DFT results

supported Ni_4 cluster on bare TiC(100) by r²SCAN+rVV10 (remark: this method missed its lab check; reactions weren't searched for, so a lower one may exist) → energy of the surface-bond-breaking configuration relative to the lowest-energy intact configuration -0.02 eV
Ta_6 cluster supported on bare rutile TiO2(110) by r²SCAN+rVV10 (remark: depends on the slab's thickness; this method missed its lab check; reactions weren't searched for, so a lower one may exist) → energy of the surface-bond-breaking configuration relative to the lowest-energy intact configuration -0.51 eV
6-atom Pd cluster on CH3-covered Si(111) with full coverage of one CH3 on each top-layer Si atom by r²SCAN+rVV10 (remark: this method missed its lab check; reactions weren't searched for, so a lower one may exist) → energy of the surface-bond-breaking configuration relative to the lowest-energy intact configuration -8.33 eV
4-atom cluster of titanium on an α-cristobalite SiO2(101) slab terminated with 4.9 single silanols nm⁻² by r²SCAN+rVV10 (remark: this method missed its lab check; reactions weren't searched for, so a lower one may exist) → energy of the surface-bond-breaking configuration relative to the lowest-energy intact configuration -8.55 eV
a 3-atom Mo cluster on θ-TaN(0001), with a full layer of NH in the places of the next N by DFT (PBEsol) (remark: an idealized termination; the same calculation in r2SCAN+rVV10 missed its lab check; reactions weren't searched for, so a lower one may exist) → energy of the surface-bond-breaking configuration relative to the lowest-energy intact configuration -2.47 eV
Mn_3/O-TiN(111) (full O layer on the next N sites) by r²SCAN+rVV10 (remark: an idealized termination; this method missed its lab check; reactions weren't searched for, so a lower one may exist) → energy of the surface-bond-breaking configuration relative to the lowest-energy intact configuration 0.05 eV
α-MoO3(010)-supported W_2 cluster (bare support) by r²SCAN+rVV10 (remark: this method missed its lab check; reactions weren't searched for, so a lower one may exist) → energy of the surface-bond-breaking configuration relative to the lowest-energy intact configuration -1.02 eV
supported Mg_3 cluster on bare RuO2(110) by DFT (PBEsol) (remark: the slab's magnetism may be an artefact; the same calculation in r2SCAN+rVV10 missed its lab check; reactions weren't searched for, so a lower one may exist) → energy of the surface-bond-breaking configuration relative to the lowest-energy intact configuration -0.42 eV
Nb_6 cluster adsorbed on bare tetragonal W2N(001) adopting the β-Mo2N structure by DFT (PBEsol) (remark: the surface is metastable, as it has a lower form; the same calculation in r2SCAN+rVV10 missed its lab check; reactions weren't searched for, so a lower one may exist) → energy of the surface-bond-breaking configuration relative to the lowest-energy intact configuration -0.65 eV
Fe_6 cluster on a 1T-PtSe2 monolayer by r²SCAN+rVV10 (remark: this method missed its lab check; reactions weren't searched for, so a lower one may exist) → energy of the surface-bond-breaking configuration relative to the lowest-energy intact configuration -6.82 eV